According to GGA-PBEsol, RbLiCdS2 [I-4m2] has a ΘD (elastic) of 224.6 K. At the GGA-PBEsol level, Sc2GaN3 [Pmmn, #59] shows a ΘD (elastic) of 703.3 K. At the HSE level, SrPtO3 [Cmcm, #63] shows a ΘD (elastic) of 434.1 K. At the PET-OMAD-S (machine-learned potential) level, Cd2Be2S3Se [Amm2, #38] shows a ΘD (elastic) of 321.7 K. At the GGA-PBEsol level, CaYS2 [P4/mmm, #123] shows a ΘD (elastic) of 449.4 K. At the GGA-PBEsol level, KNaZn2As2 [P-3m1] shows a ΘD (elastic) of 290.1 K. At the r²SCAN level, Cu2InAlO4 [C2/m, #12] shows a ΘD (elastic) of 461.1 K. According to GGA-PBEsol, SrCF [C2/m, #12] has a ΘD (elastic) of 249.7 K. According to GGA-PBEsol, NaGaS2 [P-3m1, #164] has a ΘD (elastic) of 373.5 K. At the PET-OMat-S (machine-learned potential) level, In2Al2P3Sb [Amm2, #38] shows a ΘD (elastic) of 317.2 K. According to GGA-PBEsol, Rb2InSbTe4 [P2/m] has a ΘD (elastic) of 163.6 K. According to GGA-PBEsol, YAgSeS [P3m1] (1 + 1 superlattice) has a ΘD (elastic) of 213.8 K. According to GGA-PBEsol, KRhSe2 [P-3m1, #164] has a ΘD (elastic) of 277.7 K. At the HSE level, Ga3AlAsSb3 [P3m1] shows a ΘD (elastic) of 287.9 K. At the HSE level, Zn5Se2Te3 [I-4m2] shows a ΘD (elastic) of 243.0 K. According to SevenNet-l3i5+D3(BJ) (machine-learned potential), CsGeF3 [P21/m, #11] has a ΘD (elastic) of 156.5 K. At the GGA-PBEsol level, AgHgPTe4 [Pc, #7] shows a ΘD (elastic) of 162.8 K. At the HSE12s level, Sc2NiAg [P4/mmm, #123] shows a ΘD (elastic) of 321.1 K. At the GGA-PBEsol level, Ba4SnSiS8 [Pm, #6] shows a ΘD (elastic) of 210.4 K. At the GGA-PBEsol level, K2AuH5 [I4mm, #107] shows a ΘD (elastic) of 197.5 K. At the GGA-PBEsol level, Fr3TeS [P-6, #174] shows a ΘD (elastic) of 94.20 K. According to GGA-PBEsol, LaAgCdAs2 [P3m1, #156] has a ΘD (elastic) of 230.7 K. At the HSE level, Na2CaCl4 [C2/m] shows a ΘD (elastic) of 203.5 K. According to GGA-PBEsol, Y2O2Te [P-3m1, #164] has a ΘD (elastic) of 398.2 K. According to GGA-PBEsol, SrGaAlTe4 [P4/nbm, #125] has a ΘD (elastic) of 189.0 K. At the GGA-PBEsol level, ScRhPt2 [P4/mmm, #123] shows a ΘD (elastic) of 378.0 K. At the LDA level, HgHfI6 [R-3] shows a ΘD (elastic) of 145.4 K. At the GGA-PBEsol level, Zn7SeTe6 [R3m, #160] shows a ΘD (elastic) of 229.6 K. According to GGA-PBEsol, Hf2Nb2CN3 [Pmmm] has a ΘD (elastic) of 590.7 K. According to GGA-PBEsol, CuInSiO4 [Imma, #74] has a ΘD (elastic) of 441.3 K. According to HSE, Ti2Au [I4/mmm, #139] has a ΘD (elastic) of 345.5 K. According to GGA-PBEsol, Na2GeCl4 [Cmmm, #65] has a ΘD (elastic) of 228.2 K.